First-principles data

SG4 gives cubic OSn2Ti6 (space group Fm-3m) a density of states within about 0.4 eV of the Fermi level of 1.140 states/eV per atom.
PBEsol+DMFT gives a neutral In-on-Er antisite defect in Heusler InPd2Er (32-atom simulation cell) a largest lasting moment of a d shell in the paramagnet of 0.000 μB and a largest instantaneous moment of a d shell of 0.729 μB.
r2SCAN meta-GGA gives a neutral N vacancy (5-fold site) in ScHf6N8 (space group Fm-3m) (60-atom cell) a density of states within about 0.4 eV of the Fermi level of 0.171 states/eV per atom.
SevenNet-l3i5 (machine-learned potential) gives tetragonal AgPdZr4 (space group P4/mmm) a volume of 21 Å³ per atom.